First-principles data

wurtzite GaN (space group P63mc), Sn on Ga's site next to a vacancy of Ga, charge +1, spin 3/2, about Cs symmetry, nucleus: Ga with 4 N at 1.93 to 1.95 Å, 1.93 Å from the atom with the most spin, mean of 2 alike, the higher in isotropic coupling's size of 2 such by DFT-HSE06 (remark: the ground state is unsure; the isotropic part lacks core polarization) → principal ⁶⁹Ga hyperfine value (smallest in size) -34.5 MHz, principal ⁶⁹Ga hyperfine value (middle in size) -35.0 MHz, principal ⁶⁹Ga hyperfine value (largest in size) -35.6 MHz